Calculations on an O atom (bonded to 2 In and 2 Zn; 3.54 Å from the defect) at an O vacancy holding one H (charge +1; as H on metal; the missing O was bonded to 3 In; nearest metals In at 2.0 Å, In at 2.3 Å, In at 2.5 Å, Zn at 3.6 Å and In at 3.7 Å) in amorphous multicomponent oxide with In, Ga and Zn cations in a mole ratio of 3:1:2 with DFT (r2SCAN) (remark: not checked against measurements; a learned potential made the glass; without the cell's charged background, about 0.2 eV higher per unit of positive charge; with the core hole its sign may differ) yield an initial-state O 1s binding-energy shift (relative to its element's mean in the defect-free film) of 0.06 eV and an initial-state O 1s binding-energy shift (relative to the same atom without the defect) of 0.20 eV.

Calculations on an O atom (bonded to 3 In and 1 Zn; to 2 In and 1 Zn without the defect; 2.79 Å from the defect) at interstitial H (charge -1; as H on metal; nearest metals In at 1.8 Å, In at 2.8 Å, Ga at 3.0 Å, Zn at 3.2 Å and In at 3.3 Å) in amorphous InGaZnO4 of low density (5.24 g/cm³) with DFT (r2SCAN) (remark: not checked against measurements; a learned potential made the glass; usually not the lowest form at this charge; includes a lasting rearrangement of the glass; without the cell's charged background, about 0.2 eV higher per unit of positive charge; with the core hole its sign may differ) yield an initial-state O 1s binding-energy shift (relative to its element's mean in the defect-free film) of -0.21 eV and an initial-state O 1s binding-energy shift (relative to the same atom without the defect) of 0.28 eV.

Calculations on an O atom (bonded to 1 In and 2 Ga; 2.95 Å from the defect) at an O vacancy holding one H (charge -1; as H on metal; the missing O was bonded to 1 In, 2 Ga and 1 Zn; nearest metals Zn at 1.5 Å, Ga at 1.8 Å, Ga at 2.1 Å, Zn at 2.6 Å and In at 3.6 Å) in amorphous In-Ga-Zn oxide (In:Ga:Zn = 2:3:1) with DFT (r2SCAN) (remark: not checked against measurements; a learned potential made the glass; metals trap two of the electrons, and in HSE06 such forms are almost never as stable as charge +1; without the cell's charged background, about 0.2 eV higher per unit of positive charge; with the core hole its sign may differ) yield an initial-state O 1s binding-energy shift (relative to its element's mean in the defect-free film) of -0.06 eV and an initial-state O 1s binding-energy shift (relative to the same atom without the defect) of -0.02 eV.

With DFT (r2SCAN), we obtain for an O atom (of a hydroxyl; neighbours Ga at 1.86 Å (which has 4 O), Ga at 1.87 Å (4 O); H at 1.046 Å; 1.05 Å from the defect) at interstitial H (charge -1; as a hydroxyl; nearest metals Ga at 2.4 Å, Ga at 2.4 Å, In at 2.6 Å, In at 2.6 Å and Ga at 3.0 Å) in amorphous multicomponent oxide with In, Ga and Zn cations in a mole ratio of 1:3:2 (remark: not checked against measurements; a learned potential made the glass; it may ionize in a larger cell; metals trap two of the electrons, and in HSE06 such forms are almost never as stable as charge +1; without the cell's charged background, about 0.2 eV higher per unit of positive charge; with the core hole its sign may differ) an initial-state O 1s binding-energy shift (relative to its element's mean in the defect-free film) of 0.95 eV and an initial-state O 1s binding-energy shift (relative to the same atom without the defect) of 0.93 eV.

Calculations on an O atom (neighbours Zn at 1.94 Å (which has 4 O), In at 2.03 Å (5 O), Zn at 2.06 Å (4 O), Zn at 2.09 Å (6 O); 2.53 Å from the defect) at interstitial H (charge -1; as H on metal; nearest metals Zn at 1.7 Å, Zn at 1.7 Å, Zn at 2.9 Å, In at 2.9 Å and Zn at 3.1 Å) in amorphous InZnO_x (In/Zn = 1/3) with DFT (r2SCAN) (remark: not checked against measurements; a learned potential made the glass; usually not the lowest form at this charge; without the cell's charged background, about 0.2 eV higher per unit of positive charge; with the core hole its sign may differ) yield an initial-state O 1s binding-energy shift (relative to its element's mean in the defect-free film) of -0.50 eV and an initial-state O 1s binding-energy shift (relative to the same atom without the defect) of -0.68 eV.

Calculations on an O atom (bonded to 1 In, 2 Ga and 1 Zn; 2.66 Å from the defect) at interstitial H (charge +1; as a hydroxyl; nearest metals Ga at 2.4 Å, In at 2.5 Å, Ga at 2.7 Å, Ga at 2.8 Å and In at 3.2 Å) in amorphous multicomponent oxide with In, Ga and Zn cations in a mole ratio of 2:2:1 with DFT (r2SCAN) (remark: not checked against measurements; a learned potential made the glass; without the cell's charged background, about 0.2 eV higher per unit of positive charge; with the core hole its sign may differ) yield an initial-state O 1s binding-energy shift (relative to its element's mean in the defect-free film) of 0.15 eV and an initial-state O 1s binding-energy shift (relative to the same atom without the defect) of -0.13 eV.

With DFT (r2SCAN), we obtain for an O atom (bonded to 1 In and 3 Zn; 3.61 Å from the defect) at interstitial H (charge +1; as a hydroxyl; nearest metals Zn at 2.3 Å, Zn at 2.4 Å, Zn at 2.5 Å, Zn at 2.6 Å and In at 2.7 Å) in amorphous multicomponent oxide with In, Ga and Zn cations in a mole ratio of 1:1:4 (remark: not checked against measurements; a learned potential made the glass; without the cell's charged background, about 0.2 eV higher per unit of positive charge; with the core hole its sign may differ) an initial-state O 1s binding-energy shift (relative to its element's mean in the defect-free film) of 0.27 eV and an initial-state O 1s binding-energy shift (relative to the same atom without the defect) of 0.09 eV.

Calculations on an O atom (bonded to 2 In and 1 Ga; 3.24 Å from the defect) at interstitial H (charge -1; as H on metal; nearest metals Ga at 1.8 Å, In at 2.0 Å, In at 2.7 Å, In at 3.1 Å and In at 3.4 Å) in amorphous In-Ga oxide (In:Ga = 1:1) with DFT (r2SCAN) (remark: not checked against measurements; a learned potential made the glass; usually not the lowest form at this charge; includes a lasting rearrangement of the glass; without the cell's charged background, about 0.2 eV higher per unit of positive charge; with the core hole its sign may differ) yield an initial-state O 1s binding-energy shift (relative to its element's mean in the defect-free film) of -0.30 eV and an initial-state O 1s binding-energy shift (relative to the same atom without the defect) of 0.14 eV.

Calculations on an O atom (bonded to 1 In and 3 Zn; 3.91 Å from the defect) at interstitial H (charge -1; as H on metal; nearest metals Ga at 1.6 Å, Zn at 2.1 Å, Ga at 2.6 Å, Zn at 2.7 Å and Ga at 3.1 Å) in amorphous multicomponent oxide with In, Ga and Zn cations in a mole ratio of 1:1:2 with DFT (r2SCAN) (remark: not checked against measurements; a learned potential made the glass; usually not the lowest form at this charge; without the cell's charged background, about 0.2 eV higher per unit of positive charge; with the core hole its sign may differ) yield an initial-state O 1s binding-energy shift (relative to its element's mean in the defect-free film) of -0.28 eV and an initial-state O 1s binding-energy shift (relative to the same atom without the defect) of -0.10 eV.

Calculations on an O atom (bonded to 2 In and 2 Zn; 3.13 Å from the defect) at an O vacancy holding one H (charge -1; as H on metal; the missing O was bonded to 1 Ga and 2 Zn; nearest metals Zn at 2.0 Å, Zn at 2.0 Å, Ga at 2.1 Å, In at 2.6 Å and Ga at 3.3 Å) in amorphous multicomponent oxide with In, Ga and Zn cations in a mole ratio of 5:1:3 with DFT (r2SCAN) (remark: not checked against measurements; a learned potential made the glass; metals trap two of the electrons, and in HSE06 such forms are almost never as stable as charge +1; without the cell's charged background, about 0.2 eV higher per unit of positive charge; with the core hole its sign may differ) yield an initial-state O 1s binding-energy shift (relative to its element's mean in the defect-free film) of 0.26 eV and an initial-state O 1s binding-energy shift (relative to the same atom without the defect) of -0.01 eV.

Calculations on an O atom (bonded to 1 In, 1 Ga and 2 Zn; 3.96 Å from the defect) at interstitial H (charge +1; as a hydroxyl; nearest metals Ga at 2.5 Å, Zn at 2.5 Å, In at 3.0 Å, Ga at 3.4 Å and In at 3.4 Å) in amorphous multicomponent oxide with In, Ga and Zn cations in a mole ratio of 1:4:1 with DFT (r2SCAN) (remark: not checked against measurements; a learned potential made the glass; without the cell's charged background, about 0.2 eV higher per unit of positive charge; with the core hole its sign may differ) yield an initial-state O 1s binding-energy shift (relative to its element's mean in the defect-free film) of 0.51 eV and an initial-state O 1s binding-energy shift (relative to the same atom without the defect) of 0.16 eV.

With DFT (r2SCAN), we obtain for an O atom (bonded to 3 In and 1 Ga; to 2 In and 1 Ga without the defect; 3.63 Å from the defect) at interstitial H (charge +1; as a hydroxyl; nearest metals In at 2.5 Å, In at 2.7 Å, In at 2.7 Å, In at 2.9 Å and In at 3.0 Å) in amorphous InGaO_x (In/Ga = 3/1) (remark: not checked against measurements; a learned potential made the glass; includes a lasting rearrangement of the glass; without the cell's charged background, about 0.2 eV higher per unit of positive charge; with the core hole its sign may differ) an initial-state O 1s binding-energy shift (relative to its element's mean in the defect-free film) of 0.55 eV and an initial-state O 1s binding-energy shift (relative to the same atom without the defect) of 0.90 eV.

With DFT (r2SCAN), we obtain for an O atom (bonded to 2 In and 1 Ga; 2.81 Å from the defect) at an O vacancy holding two H (charge +2; as one H on metal and a hydroxyl; the missing O was bonded to 3 In and 1 Zn; nearest metals Zn at 1.8 Å, In at 2.1 Å, In at 2.4 Å, In at 2.4 Å and Ga at 3.8 Å) in amorphous multicomponent oxide with In, Ga and Zn cations in a mole ratio of 2:1:1 (remark: not checked against measurements; a learned potential made the glass; without the cell's charged background, about 0.2 eV higher per unit of positive charge; with the core hole its sign may differ) an initial-state O 1s binding-energy shift (relative to its element's mean in the defect-free film) of 0.42 eV and an initial-state O 1s binding-energy shift (relative to the same atom without the defect) of 0.60 eV.

With DFT (r2SCAN), we obtain for an O atom (bonded to 3 In; 2.86 Å from the defect) at an O vacancy (charge +2; the missing O was bonded to 3 In; nearest metals In at 2.3 Å, In at 2.4 Å, In at 2.7 Å, Ga at 3.0 Å and Zn at 3.1 Å) in amorphous multicomponent oxide with In, Ga and Zn cations in a mole ratio of 4:2:3 (remark: not checked against measurements; a learned potential made the glass; includes a lasting rearrangement of the glass; without the cell's charged background, about 0.2 eV higher per unit of positive charge; with the core hole its sign may differ) an initial-state O 1s binding-energy shift (relative to its element's mean in the defect-free film) of -0.33 eV and an initial-state O 1s binding-energy shift (relative to the same atom without the defect) of 0.27 eV.

Calculations on an O atom (bonded to 3 In; 3.43 Å from the defect) at an O vacancy (charge 0; the missing O was bonded to 4 In; nearest metals In at 2.0 Å, In at 2.0 Å, In at 2.5 Å, In at 3.0 Å and Zn at 3.4 Å) in amorphous multicomponent oxide with In, Ga and Zn cations in a mole ratio of 10:1:1 with DFT (r2SCAN) (remark: not checked against measurements; a learned potential made the glass; it may ionize in a larger cell; with the core hole its sign may differ) yield an initial-state O 1s binding-energy shift (relative to its element's mean in the defect-free film) of 0.17 eV and an initial-state O 1s binding-energy shift (relative to the same atom without the defect) of 0.15 eV.

With DFT (r2SCAN), we obtain for an O atom (bonded to 1 In and 2 Ga; 2.86 Å from the defect) at interstitial H (charge +1; as a hydroxyl; nearest metals Ga at 2.4 Å, In at 2.7 Å, Ga at 2.8 Å, Ga at 3.0 Å and In at 3.2 Å) in amorphous InGaO_x (In/Ga = 2/1) (remark: not checked against measurements; a learned potential made the glass; without the cell's charged background, about 0.2 eV higher per unit of positive charge; with the core hole its sign may differ) an initial-state O 1s binding-energy shift (relative to its element's mean in the defect-free film) of -0.05 eV and an initial-state O 1s binding-energy shift (relative to the same atom without the defect) of 0.06 eV.

With DFT (r2SCAN), we obtain for an O atom (bonded to 3 Ga; 3.72 Å from the defect) at interstitial H (charge -1; as a hydroxyl; nearest metals Ga at 2.4 Å, Ga at 2.6 Å, Ga at 2.6 Å, Ga at 2.8 Å and Zn at 2.8 Å) in amorphous GaZnO_x (Ga/Zn = 5/1) (remark: not checked against measurements; a learned potential made the glass; it may ionize in a larger cell; metals trap two of the electrons, and in HSE06 such forms are almost never as stable as charge +1; includes a lasting rearrangement of the glass; without the cell's charged background, about 0.2 eV higher per unit of positive charge; with the core hole its sign may differ) an initial-state O 1s binding-energy shift (relative to its element's mean in the defect-free film) of 0.01 eV and an initial-state O 1s binding-energy shift (relative to the same atom without the defect) of 0.20 eV.

With DFT (r2SCAN), we obtain for an O atom (bonded to 3 In and 1 Zn; 2.75 Å from the defect) at an O vacancy (charge 0; the missing O was bonded to 1 In, 1 Ga and 1 Zn; nearest metals Ga at 1.6 Å, Zn at 1.6 Å, In at 2.0 Å, In at 3.5 Å and Ga at 3.6 Å) in amorphous multicomponent oxide with In, Ga and Zn cations in a mole ratio of 2:1:2 (remark: not checked against measurements; a learned potential made the glass; with the core hole its sign may differ) an initial-state O 1s binding-energy shift (relative to its element's mean in the defect-free film) of 0.11 eV and an initial-state O 1s binding-energy shift (relative to the same atom without the defect) of 0.05 eV.

With DFT (r2SCAN), we obtain for an O atom (bonded to 3 Zn; 3.24 Å from the defect) at an O vacancy holding two H (charge +2; as one H on metal and a hydroxyl; the missing O was bonded to 2 In and 2 Zn; nearest metals Zn at 2.0 Å, In at 2.1 Å, In at 2.6 Å, Zn at 3.0 Å and Zn at 3.0 Å) in amorphous In-Zn oxide (In:Zn = 1:2) (remark: not checked against measurements; a learned potential made the glass; without the cell's charged background, about 0.2 eV higher per unit of positive charge; with the core hole its sign may differ) an initial-state O 1s binding-energy shift (relative to its element's mean in the defect-free film) of -0.61 eV and an initial-state O 1s binding-energy shift (relative to the same atom without the defect) of -0.02 eV.